| formula | space group | theory | remark | result |
|---|---|---|---|---|
| Ag1 Cu1 S1 | Pnma, no. 62 | r2SCAN with HSE06 band edges | only lower bounds | p type limit above valence band -0.22 eV; n type limit below conduction band 0.54 eV |
| Cu2MgSnS4 | I-42m | r2SCAN with HSE06 band edges | - | p type limit above valence band 0.28 eV; n type limit below conduction band 0.54 eV |
| La2 O7 Zr2 | C2/m, no. 12 | r2SCAN with HSE06 band edges | - | p type limit above valence band 1.67 eV; n type limit below conduction band 0.18 eV |
| Zn4TeSe3 | R3m | r2SCAN+rVV10 with HSE06 band edges | only lower bounds | p type limit above valence band -0.87 eV; n type limit below conduction band -0.10 eV |
| Aurivillius-phase Bi2W2O9 | Pbcn, no. 60 | r2SCAN with HSE06 band edges | - | p type limit above valence band 1.46 eV |
| Al2 Ba3 F12 | Pnnm, no. 58 | r2SCAN with HSE06 band edges | only lower bounds | p type limit above valence band 0.65 eV |
| Cd2ZnTe2Se | Cmc21 | r2SCAN+rVV10 with HSE06 band edges | - | p type limit above valence band -0.34 eV; n type limit below conduction band -0.21 eV |
| RbSmO2 | R-3m | r2SCAN with HSE06 band edges | - | p type limit above valence band 0.53 eV; n type limit below conduction band 0.88 eV |
| Er1 Na1 S2 | R-3m, no. 166 | r2SCAN with HSE06 band edges | - | p type limit above valence band 0.50 eV; n type limit below conduction band -0.49 eV |
| N2 O1 Sr1 W1 | P1, no. 1 | r2SCAN with HSE06 band edges | - | p type limit above valence band 1.11 eV; n type limit below conduction band -0.09 eV |
| Mg5CdS6 | C2/m | r2SCAN with HSE06 band edges | - | p type limit above valence band 0.04 eV; n type limit below conduction band 0.67 eV |
| La4 O8 Si1 | Pnma, no. 62 | r2SCAN with HSE06 band edges | - | p type limit above valence band 1.31 eV |
| ErBi2O4Cl | P4/mmm | r2SCAN with HSE06 band edges | - | p type limit above valence band 0.85 eV; n type limit below conduction band -0.73 eV |
| S1 Sr3 Te2 | I4/mmm, no. 139 | r2SCAN+rVV10 with HSE06 band edges | - | p type limit above valence band -0.27 eV; n type limit below conduction band -1.14 eV |
| cubic AlN | F-43m, no. 216 | r2SCAN with HSE06 band edges | - | p type limit above valence band 0.34 eV; n type limit below conduction band -1.64 eV |
| Ba3 Sn2 | P43212, no. 96 | r2SCAN with HSE06 band edges | - | p type limit above valence band -0.33 eV; n type limit below conduction band -0.17 eV |
| As1 Ir1 Sb1 | P21/c, no. 14 | r2SCAN with HSE06 band edges | - | p type limit above valence band -0.77 eV; n type limit below conduction band -0.29 eV |
| Bi2 O9 Sr4 | P21/c, no. 14 | r2SCAN with HSE06 band edges | - | p type limit above valence band 2.04 eV |
| Cd1 S1 | P63mc, no. 186 | r2SCAN+rVV10 with HSE06 band edges | - | p type limit above valence band -0.08 eV; n type limit below conduction band -0.85 eV |
| Y3CuGeSe7 | P63 | r2SCAN with HSE06 band edges | - | p type limit above valence band 0.35 eV; n type limit below conduction band 0.62 eV |
| 2H-MoSe2 | P63/mmc | r2SCAN+rVV10 with HSE06 band edges | only lower bounds; The perfect crystal gains by a distortion that a defect or a carrier set off in another calculation, so it is probably unstable at 0 K, and these numbers are for the undistorted form | p type limit above valence band -1.14 eV; n type limit below conduction band -0.93 eV |
| Er1 K1 O2 | R-3m, no. 166 | r2SCAN with HSE06 band edges | only lower bounds | p type limit above valence band 0.31 eV; n type limit below conduction band 1.23 eV |
| O4 Sn3 | P42/mbc, no. 135 | r2SCAN with HSE06 band edges | - | p type limit above valence band -0.08 eV |
| Al4 Ba3 O9 | P-1, no. 2 | r2SCAN with HSE06 band edges | only lower bounds | p type limit above valence band 0.84 eV; n type limit below conduction band -0.29 eV |
| GaAlF6 | R-3 | r2SCAN with HSE06 band edges | only lower bounds | p type limit above valence band 0.26 eV; n type limit below conduction band 0.03 eV |
| Ag2Ga2SeS3 | C2 | r2SCAN with HSE06 band edges | - | p type limit above valence band -0.02 eV; n type limit below conduction band 0.52 eV |
| Cu1 Dy3 Ge1 Se7 | P63, no. 173 | r2SCAN with HSE06 band edges | - | p type limit above valence band 0.31 eV; n type limit below conduction band 0.65 eV |
| Ag1 Au1 F4 | I4/mcm, no. 140 | r2SCAN with HSE06 band edges | only lower bounds | p type limit above valence band -1.19 eV; n type limit below conduction band 0.54 eV |
| Sc4SeS5 | C2/m | r2SCAN with HSE06 band edges | - | p type limit above valence band 0.99 eV; n type limit below conduction band -1.09 eV |
| chalcopyrite AgInS2 | - | r2SCAN with HSE06 band edges | - | p type limit above valence band 0.08 eV; n type limit below conduction band -0.18 eV |
| pectolite (NaCa2Si3O8(OH)) | - | r2SCAN with HSE06 band edges | only lower bounds | p type limit above valence band 1.77 eV; n type limit below conduction band 2.80 eV |
| As6 Ca8 Sr1 | R-3, no. 148 | r2SCAN+rVV10 with HSE06 band edges | - | p type limit above valence band 0.19 eV; n type limit below conduction band 0.27 eV |